We ran DFT (LDA) on a neutral tellurium antisite on the sulfur site (site 3 of 3) in trigonal ordered In$_{0.5}$Ga$_{0.5}$S$_{0.75}$Te$_{0.25}$ [P3m1] (32-atom supercell, referenced to the pure elements) (remark: doubtful: it includes the strain energy of another functional's geometry) and found that its energy of formation is 0.45 eV.
We ran DFT (r2SCAN) on the hexagonal NSnTi$_{2}$ (11-20) surface [P6$_{3}$/mmc] (7.8-Å-thick slab) and found that its density of states within about 0.2 eV of the Fermi energy is 0.552 states/eV per atom.
We ran hybrid DFT (HSE06) on tungsten incorporated on the ruthenium sublattice in B20 RuSi (1 of 16 replaced) (remark: doubtful: the moment doesn't fit the electron count, so bands are partly filled on this k-mesh) and found that its calculated E$_{LUMO}$ − E$_{HOMO}$ is 0.000 eV, its total spin moment per cell is 0.700 μB and its highest spin magnetic moment among all atomic sites is 0.276 μB.
When orthorhombic AsF$_{5}$KORb [Imm2] is calculated with DFT-PBEsol, the enthalpy of formation is -2.38 eV/atom.